DFT-PBEsol predicts that Rb₂FrBr₃ (space group P3̄m1, #164) has a bulk modulus of 13 GPa.
GAM predicts that a Sn₄AuNi(001) slab (space group P2₁/c, #14) (film 13.2 angstroms in thickness) (remark: doubtful) has a density of states within about 0.2 eV of the Fermi level of 0.568 states/eV per atom.
BEEF-vdW predicts that the Ta_{Au} defect (next to 10 Au and 2 Sn) in ζ′-SnAu₅ (1 in every 20 substituted) (remark: doubtful: it includes the strain energy of another functional's geometry) has a substitution energy of 0.77 eV.
r2SCAN+rVV10 predicts that a Co₂NiGe₂(112̄0) slab (space group P6̄m2, #187) (film 3.9 angstroms in thickness) (remark: not the ground state) has a surface energy of 1.54 J/m2.
vdW-DF-cx gives the Rh_{Fe} defect in Fe₂NaK₃O₈ (space group P3̄m1, #164) (1 in every 6 substituted) a net spin moment of the cell of 11 μB and a largest spin moment on one atom of 1.287 μB.
DFT-PBEsol predicts that a Zn₇Ag₅La(100) slab (space group C2, #5) (film 4.6 angstroms in thickness) has a surface energy of 1.18 J/m2.
MS1 gives an elemental rubidium(001) slab (space group I4/mmm, #139) (film 10.7 angstroms in thickness) (remark: doubtful) a density of states within about 0.2 eV of the Fermi level of 1.137 states/eV per atom.
DFT (LDA) gives In8Al15GeAs20Sb4 (space group P3m1) (remark: doubtful: the moment doesn't fit the electron count, so bands are partly filled on this k-mesh) a largest spin moment on one atom of 0.139 μB.
DFT-HSE06 predicts that B substituting for Si in Zn3Si3WO12 (space group R3) (1 in 6) has a calculated widest gap near the Fermi level of 3.206 eV, a calculated gap between filled and empty levels of 3.206 eV, a net spin moment of the cell of 1 μB and a largest spin moment on one atom of 0.579 μB.
DFT-PBEsol gives a (100) slab of PtCoSr₂O₆ (~8 Å thick) a net moment of 0.33 μB/atom.
BLYP predicts that a FeNi₃(100) slab (space group P4/nmm, #129) (film 3.7 angstroms in thickness) has a net moment of 1.26 μB/atom.
SevenNet-0 (machine-learned potential) predicts that Zr2CoGe2 (space group C2/m) has an energy of formation of -0.76 eV/atom.
DFT-r2SCAN gives the V_{Cu}⁰ defect (site 1 of 2) in BiCu₂AgF₈ (space group I4̄, #82) (24-atom simulation cell) a calculated widest gap near the Fermi level of 2.878 eV.
DFT-PBEsol predicts that an Al₂RhRu₂Nb(110) slab (space group P4mm, #99) (film 6.5 angstroms in thickness) has a density of states within about 0.2 eV of the Fermi level of 0.771 states/eV per atom.
DFT-r2SCAN predicts that the Ta_{Rh}⁰ defect (next to 4 Rh, 4 Ta and 4 Ti) in Rh₃TaTi₂ (space group P4/mmm, #123) (24-atom simulation cell) has a mean outward shift of the defect site's first shell of neighbours of 0.015 Å and a largest shift of a host atom of 0.157 Å.
PBEsol+D3(BJ) predicts that the La_{Sr} defect in SrLiP (space group P6̄m2, #187) (1 in every 8 substituted) has a calculated widest gap near the Fermi level of 0.624 eV and a calculated gap between filled and empty levels of 0.000 eV.
DFT-HSE06 predicts that the V_{Se}⁰ defect (next to 3 Ba and 3 Ca) in Ca₃BaSe₄ (space group P6₃/mmc, #194) (48-atom simulation cell) has a calculated gap between filled and empty levels of 0.568 eV.
OFR2 predicts that Rh₂Ir₃ (space group I4/mmm, #139) has a calculated band gap of 0.00 eV.
HSE12 gives a 2D form of Hf₃S₅Te (space group P31m, #157) (1-layer slab) a calculated band gap of 1.86 eV.
DFT-PBEsol predicts that Mn₂TaB₄ (space group Immm, #71) has a lattice constant a of 3.017 Å, a lattice constant b of 3.119 Å and a lattice constant c of 12.77 Å.
DFT-r2SCAN predicts that the Cl_{Te} defect in SnInAgTe₄ (space group I4̄, #82) (1 in every 20 substituted) has a lattice constant a of 6.314 Å, a lattice constant c of 12.39 Å, a mean distance from the doped site to its 3 nearest neighbours of 2.818 Å and a change in volume per atom of 0.186 %.
DFT-r2SCAN predicts that the Pb_{Al} defect (12-fold site) in Al₅RhCa (space group P4/mmm, #123) (1 in every 20 substituted) has a substitution energy of 0.04 eV.
SevenNet-l3i5 (machine-learned potential) predicts that a 2D form of NbAuS₃ (space group P2₁/m, #11) (1-layer slab) (remark: doubtful: it includes the strain energy of another functional's geometry) has an energy of formation of -0.57 eV/atom.
DFT-r2SCAN gives a Ni₂CoMo₂Si₄(101̄0) slab (space group P3̄m1, #164) (film 6.5 angstroms in thickness) a density of states within about 0.2 eV of the Fermi level of 0.573 states/eV per atom.